| formula | space group | case | method | remark | result |
|---|---|---|---|---|---|
| 4H-CSi | - | Ir incorporated on the Si sublattice, 4H structure, h site of the Si sublattice, defect charge +1, 1 × 10^20 defects per cm³, scattering by free carriers omitted, mean over directions | PBEsol (partly with r²SCAN force constants) + T-matrix and Boltzmann transport | the same calculation in r2SCAN missed its lab check on dopants that give free carriers; from a small supercell, whose images affect the defect strongly; the force constants are rough | κL (300 K, defect mass perturbation only) 131 W m-1 K-1 |
| GaN | - | As incorporated on the Ga sublattice, +2 charge state, 1 × 10²⁰ defects per cm³, excluding scattering by free carriers, isotropic average | HSE06 (partly with r²SCAN force constants) + T-matrix and Boltzmann transport | the same calculation in r2SCAN missed its lab check on dopants that give free carriers; the defect's scattering is probably a little low | kL (T = 300 K, boundary scattering length 20 nm) 18.2 W m-1 K-1; kL (T = 300 K, boundary scattering length 100 nm) 45.2 W m-1 K-1; kL (T = 300 K, boundary scattering length 1000 nm) 98.5 W m-1 K-1 |
| cubic diamond (C) | - | interstitial Si atom, -1 charge state with 1 unpaired e⁻, excluding scattering by free carriers | r²SCAN + T-matrix and Boltzmann transport | this method missed its lab check on dopants that give free carriers; leaves out scattering by the defect's spin or reorientation; rough, as it's largely extrapolated to long waves | κ_lat(300 K) at a defect concentration of 1×10²¹ cm⁻³ 190 W m-1 K-1 |
| ZnInGaO4 | R3m | Er on Zn's site, ordered model, charge +1, no free-carrier scattering, 1e20 defects/cm³, averaged over directions | r²SCAN + T-matrix and Boltzmann transport | this method missed its lab check on dopants that give free carriers; the defect's scattering is probably a little low; the real, disordered material conducts heat much less well | kL (T = 300 K, boundary scattering length 20 nm) 4.96 W m-1 K-1; kL (T = 300 K, boundary scattering length 100 nm) 7.89 W m-1 K-1; kL (T = 300 K, boundary scattering length 1000 nm) 12.4 W m-1 K-1 |
| AsIn | - | Sn incorporated on the In sublattice, 1×10²⁰ cm⁻³ of defects in the +1 charge state, neglecting phonon-carrier scattering | r²SCAN + T-matrix and Boltzmann transport | this method missed its lab check on dopants that give free carriers; the defect's scattering is probably a little low; the host's gap nearly or wholly closes in this functional | lattice thermal conductivity at 300 K with defect scattering from force-constant changes only 22.0 W m-1 K-1 |
| corundum-type Ga2O3 | - | Zr incorporated on the Ga sublattice, q = +1, without phonon-carrier scattering, orientational average | r²SCAN + T-matrix and Boltzmann transport | this method missed its lab check on dopants that give free carriers; the defect's scattering is probably a little low | κ_lat(300 K) at a defect concentration of 1×10¹⁷ cm⁻³ 16.3 W m-1 K-1; phonon thermal conductivity at 300 K and a defect density of 1 × 10¹⁸ cm⁻³ 16.3 W m-1 K-1; κph (T = 300 K, n_def = 1 × 10¹⁹ cm⁻³) 16.2 W m-1 K-1; lattice heat conductivity for 1 × 10²⁰ defects per cubic centimetre at 300 K 15.1 W m-1 K-1; κ_lat(300 K) at a defect concentration of 1×10²¹ cm⁻³ 10.9 W m-1 K-1 |
| zinc-blende Ge0.5Si0.5 | - | chemically ordered configuration | HSE06 (partly with r²SCAN force constants) + Boltzmann transport (3- and 4-phonon and isotope scattering) | not checked against measurements; the real, disordered material conducts heat much less well | kL (T = 300 K, boundary scattering length 20 nm) 10.7 W m-1 K-1; kL (T = 300 K, boundary scattering length 100 nm) 30.4 W m-1 K-1; kL (T = 300 K, boundary scattering length 1000 nm) 75.5 W m-1 K-1 |
| m-HfO2 | - | As incorporated on the Hf sublattice, -1 charge state, 1 × 10²⁰ defects per cm³, excluding scattering by free carriers, isotropic average | r²SCAN + T-matrix and Boltzmann transport | this method missed its lab check on dopants that give free carriers; the host's anharmonic force constants fit less well than usual | κL (300 K, defect mass perturbation only) 12.5 W m-1 K-1 |
| Ge | - | substitutional Zr, uncharged defect, zirconium relaxed away from the ideal site | HSE06 (partly with r²SCAN force constants) + T-matrix and Boltzmann transport | the same calculation in r2SCAN missed its lab check; from a small supercell, whose images affect the defect strongly | κ_lat(300 K) at a defect concentration of 1×10¹⁷ cm⁻³ 66.3 W m-1 K-1; phonon thermal conductivity at 300 K and a defect density of 1 × 10¹⁸ cm⁻³ 64.7 W m-1 K-1; κph (T = 300 K, n_def = 1 × 10¹⁹ cm⁻³) 55.0 W m-1 K-1; lattice heat conductivity for 1 × 10²⁰ defects per cubic centimetre at 300 K 30.9 W m-1 K-1; κ_lat(300 K) at a defect concentration of 1×10²¹ cm⁻³ 10.9 W m-1 K-1 |
| MgO | - | C incorporated on the Mg sublattice, 1 × 10²⁰ defects per cm³ in the -2 charge state, 2 unpaired spins each, carbon displaced to an interstitial-like position next to its vacated site, excluding scattering by free carriers | HSE06 (partly with r²SCAN force constants) + T-matrix and Boltzmann transport | the same calculation in r2SCAN missed its lab check on dopants that give free carriers; the defect's scattering is probably a little low; leaves out scattering by the defect's spin or reorientation | kL (T = 300 K, boundary scattering length 20 nm) 14.0 W m-1 K-1; kL (T = 300 K, boundary scattering length 100 nm) 20.0 W m-1 K-1; kL (T = 300 K, boundary scattering length 1000 nm) 25.7 W m-1 K-1 |
| zinc-blende BP | F-43m | interstitial As, charge -1, no free-carrier scattering | PBEsol (partly with r²SCAN force constants) + T-matrix and Boltzmann transport | the same calculation in r2SCAN missed its lab check on dopants that give free carriers; from a small supercell, whose images affect the defect strongly | κ_lat(300 K) at a defect concentration of 1×10¹⁷ cm⁻³ 488 W m-1 K-1; phonon thermal conductivity at 300 K and a defect density of 1 × 10¹⁸ cm⁻³ 440 W m-1 K-1; κph (T = 300 K, n_def = 1 × 10¹⁹ cm⁻³) 295 W m-1 K-1; lattice heat conductivity for 1 × 10²⁰ defects per cubic centimetre at 300 K 128 W m-1 K-1 |
| beta-N4Si3 | - | interstitial As atom, q = +2, 1 unpaired spin, defect density 1e20 cm⁻³, without phonon-carrier scattering | r²SCAN + T-matrix and Boltzmann transport | this method missed its lab check on dopants that give free carriers; the defect's scattering is probably a little low; leaves out scattering by the defect's spin or reorientation; this method makes the pure crystal's conductivity far too high; rough, as an atom is too loosely held to be harmonic | in-plane (⊥ c) lattice thermal conductivity at 300 K 88.9 W m-1 K-1; κL ∥ c at 300 K 192 W m-1 K-1 |
| OZn | - | P incorporated on the O sublattice, charge state 0, 1 unpaired electron, isotropic average | HSE06 (partly with r²SCAN force constants) + T-matrix and Boltzmann transport | the same calculation in r2SCAN missed its lab check; leaves out scattering by the defect's spin or reorientation; the change in the bonds probably reaches beyond the atoms calculated | κ_lat(300 K) at a defect concentration of 1×10¹⁷ cm⁻³ 54.1 W m-1 K-1; phonon thermal conductivity at 300 K and a defect density of 1 × 10¹⁸ cm⁻³ 53.3 W m-1 K-1; κph (T = 300 K, n_def = 1 × 10¹⁹ cm⁻³) 47.6 W m-1 K-1; lattice heat conductivity for 1 × 10²⁰ defects per cubic centimetre at 300 K 29.4 W m-1 K-1; κ_lat(300 K) at a defect concentration of 1×10²¹ cm⁻³ 10.9 W m-1 K-1 |
| AlN | - | Ba incorporated on the Al sublattice, 1×10²⁰ cm⁻³ of defects in the -1 charge state, neglecting phonon-carrier scattering | HSE06 (partly with r²SCAN force constants) + T-matrix and Boltzmann transport | the same calculation in r2SCAN missed its lab check on dopants that give free carriers; the defect's scattering is probably a little low; from a small supercell, whose images affect the defect strongly | in-plane (⊥ c) lattice thermal conductivity at 300 K 97.7 W m-1 K-1; κL ∥ c at 300 K 104 W m-1 K-1 |
| InP | - | Mg incorporated on the In sublattice, -1 charge state, excluding phonon scattering by free carriers | r²SCAN + T-matrix and Boltzmann transport | this method missed its lab check on dopants that give free carriers; the defect's scattering is probably a little low; the change in the bonds probably reaches beyond the atoms calculated | κ_lat(300 K) at a defect concentration of 1×10¹⁷ cm⁻³ 64.1 W m-1 K-1; phonon thermal conductivity at 300 K and a defect density of 1 × 10¹⁸ cm⁻³ 63.1 W m-1 K-1; κph (T = 300 K, n_def = 1 × 10¹⁹ cm⁻³) 55.8 W m-1 K-1; lattice heat conductivity for 1 × 10²⁰ defects per cubic centimetre at 300 K 32.1 W m-1 K-1; κ_lat(300 K) at a defect concentration of 1×10²¹ cm⁻³ 12.9 W m-1 K-1 |
| AsGa | - | Sb incorporated on the Ga sublattice, +1 charge state with 1 unpaired e⁻, excluding scattering by free carriers | r²SCAN + T-matrix and Boltzmann transport | this method missed its lab check on dopants that give free carriers; the defect's scattering is probably a little low; leaves out scattering by the defect's spin or reorientation | κ_lat(300 K) at a defect concentration of 1×10¹⁷ cm⁻³ 42.4 W m-1 K-1; phonon thermal conductivity at 300 K and a defect density of 1 × 10¹⁸ cm⁻³ 40.7 W m-1 K-1; κph (T = 300 K, n_def = 1 × 10¹⁹ cm⁻³) 33.5 W m-1 K-1; lattice heat conductivity for 1 × 10²⁰ defects per cubic centimetre at 300 K 19.7 W m-1 K-1; κ_lat(300 K) at a defect concentration of 1×10²¹ cm⁻³ 7.33 W m-1 K-1 |
| alpha-Al2O3 | R-3c, #167 | As incorporated on the Al sublattice, +2 charge state, 1 × 10²⁰ defects per cm³, excluding scattering by free carriers, isotropic average | HSE06 (partly with r²SCAN force constants) + T-matrix and Boltzmann transport | the same calculation in r2SCAN missed its lab check on dopants that give free carriers; the defect's scattering is probably a little low | lattice thermal conductivity at 300 K with defect scattering from force-constant changes only 34.6 W m-1 K-1 |
| rutile O2Sn | - | Zr incorporated on the Sn sublattice, direction-averaged, at a neutral defect density of 1e20 cm^-3 | r²SCAN + T-matrix and Boltzmann transport | this method missed its lab check | kL (T = 300 K, boundary scattering length 20 nm) 11.6 W m-1 K-1; kL (T = 300 K, boundary scattering length 100 nm) 22.1 W m-1 K-1; kL (T = 300 K, boundary scattering length 1000 nm) 34.9 W m-1 K-1 |
| BN | F-43m | P on N's site, neutral | HSE06 (partly with r²SCAN force constants) + T-matrix and Boltzmann transport | the same calculation in r2SCAN missed its lab check | κ_lat(300 K) at a defect concentration of 1×10¹⁷ cm⁻³ 904 W m-1 K-1; phonon thermal conductivity at 300 K and a defect density of 1 × 10¹⁸ cm⁻³ 894 W m-1 K-1; κph (T = 300 K, n_def = 1 × 10¹⁹ cm⁻³) 817 W m-1 K-1; lattice heat conductivity for 1 × 10²⁰ defects per cubic centimetre at 300 K 558 W m-1 K-1; κ_lat(300 K) at a defect concentration of 1×10²¹ cm⁻³ 266 W m-1 K-1 |
| bixbyite In2O3 | - | Sb incorporated on the In sublattice, S6 site of the In sublattice, net charge +2, 1x10^20 defects per cm^3, ignoring scattering by free electrons and holes | PBEsol (partly with r²SCAN force constants) + T-matrix and Boltzmann transport | the same calculation in r2SCAN missed its lab check on dopants that give free carriers; the defect's scattering is probably a little low | lattice thermal conductivity at 300 K with defect scattering from force-constant changes only 12.2 W m-1 K-1 |
| Si | - | substitutional I, +1 charge state, excluding phonon scattering by free carriers | HSE06 (partly with r²SCAN force constants) + T-matrix and Boltzmann transport | the same calculation in r2SCAN missed its lab check on dopants that give free carriers; rough, as it's largely extrapolated to long waves; rough, as its electronic state depends on the k-points | κ_lat(300 K) at a defect concentration of 1×10²¹ cm⁻³ 18.0 W m-1 K-1 |
| cubic AlP | - | aluminum vacancies, 1×10²⁰ cm⁻³ of defects in the -3 charge state, neglecting phonon-carrier scattering | PBEsol (partly with r²SCAN force constants) + T-matrix and Boltzmann transport | the same calculation in r2SCAN missed its lab check on dopants that give free carriers; the defect's scattering is probably a little low; the change in the bonds probably reaches beyond the atoms calculated; a lower structure may have been missed; this charge state may not be the stable one | kL (T = 300 K, boundary scattering length 20 nm) 8.14 W m-1 K-1; kL (T = 300 K, boundary scattering length 100 nm) 14.2 W m-1 K-1; kL (T = 300 K, boundary scattering length 1000 nm) 23.0 W m-1 K-1 |